Simulation summary

According to LDA (VWN), a (001) film of Au3Cu2 (about 13 Å thick ({111} on the underlying tetragonal axes), with Ag for the outermost Au) (remark: doubtful) has a DOS near E_F (about ±0.2 eV) of 0.320 states/eV per atom.
According to DFT-LDA, the (111) surface of Mg6Si2N (Fm-3m) (4.9 Å film) (remark: doubtful) has a DOS near E_F (about ±0.2 eV) of 0.409 states/eV per atom.
At the HSE06 hybrid DFT level, a neutral O-site vacancy (site 2 of 4) in TiRu3O8 (P2/m) (48-atom cell) shows a DOS near E_F (about ±0.4 eV) of 0.242 states/eV per atom.
According to OFR2, K5LiSb2 (R-3m) (remark: doubtful) has a m_h* (harmonic average over directions) of 1.187 mₑ.
At the r2SCAN+SOC level, AuCu14Al (Amm2) shows a DOS near E_F (about ±0.4 eV) of 0.297 states/eV per atom.
According to DFT (PBEsol), Co6Ni3Cu (Amm2) (remark: without LO-TO splitting) has a highest-frequency Γ mode without LO–TO splitting of 304 1/cm.
According to HISS, a sheet of MnS2O6F2 (P-3) (3 layers) has a CBM effective mass of 0.59 mₑ.
At the GAM level, a Fr2Se(110) slab (Fm-3m) (14.9 Å film) shows an E_vac − E_CBM of 2.21 eV.
According to HSE06 hybrid DFT, CoPtNiAl (R3m) (remark: doubtful: it includes the strain energy of another functional's geometry) has a formation energy from the elements of -0.30 eV per atom.
At the SCAN level, a sheet of In2Ga2S3Se (Cm) (1 layer) (remark: doubtful) shows an E_vac − E_CBM of 4.21 eV.
According to DFT-LDA, RbLi2F3 (Immm) has a CBM effective mass of 0.56 mₑ.
At the r2SCAN meta-GGA level, an Y2PbTe4(001) slab (C2/m) (6.8 Å film) shows a VBM depth below vacuum of 5.68 eV.
According to HSE06 hybrid DFT, a neutral Cs vacancy in CsNa2SbSe4 (I-42m) (32-atom cell) (remark: doubtful) has a total spin magnetic moment of the cell of 1 μB.
At the HSE03 level, a P-on-Se substitution (site 4 of 4) in a sheet of Zr3TaSe8 (4.17% P) shows a DOS near E_F (about ±0.4 eV) of 0.253 states/eV per atom.
At the DFT-LDA level, an Y4Al2O(100) slab (I4/mmm) (4.5 Å film) shows a DOS near E_F (about ±0.2 eV) of 0.957 states/eV per atom.
At the DFT (PBEsol) level, Au2Ag7Ga2 (C2/m) shows a lowest q = 0 optical phonon frequency ν_opt (minus sign if imaginary) of 31.84 1/cm.
According to PET-MAD-S 1.6 (machine-learned potential), a neutral Ga interstitial in InGa5P4As2 (C222) (24-atom cell, from the pure elements) has an energy of formation of 2.97 eV.
According to PET-OMat-S (machine-learned potential), Sn3GeS6SeTe (Cm) has a polycrystalline transverse sound velocity of 2.242 km/s and an elastic-constant Debye temperature T_D of 253.7 K.
According to DFT (PBEsol), BaLuAuTe3 (Cmcm) has a bulk modulus B_0 of 43 GPa.
According to DFT (PBEsol), Ti3Co2Al3 (P-62m) has a formation energy from the elements of -0.49 eV per atom.
At the r2SCAN meta-GGA level, Mo substituting for Ta in TaCo7 (Fm-3m) (1 in 4) shows a unit-cell edge length a of 7.150 Å, an average distance from the impurity site to the 12 nearest atoms of 2.503 Å and a per-atom volume change ΔV/V_0 of -0.750 %.
At the MS-PBEl level, a Hf-on-Nb substitution (site 3 of 3) in Nb5V (C2/m) (1 in 20) (remark: doubtful: it includes the strain energy of another functional's geometry) shows an energy of substitution of 0.30 eV.
At the SG4 level, MgIn2 (P-62m) (remark: doubtful: it includes the strain energy of another functional's geometry) shows a formation energy from the elements of -0.04 eV per atom.
At the HSE06+D3(BJ) level, a Nb-on-Se substitution (site 1 of 2) in gamma-indium(II) selenide (R3m) (1 in 14) shows a total spin magnetic moment of the cell of 1 μB and a highest spin magnetic moment among all atomic sites of 1.075 μB.